{"compound": "SrCaRh₂N₂", "space_group": "P4̄m2", "method": "r2SCAN", "computed bandgap [eV]": 0.0}
{"compound": "Na₂SrSn₃O₈", "space_group": "R3m", "method": "HSE06", "computed bandgap [eV]": 3.5}
{"compound": "Cu7Zn2", "space_group": "P-62m", "method": "r2SCAN", "computed bandgap [eV]": 0.0}
{"compound": "CsEuZnTe₃", "space_group": "Cmcm", "method": "HSE06", "computed bandgap [eV]": 0.0}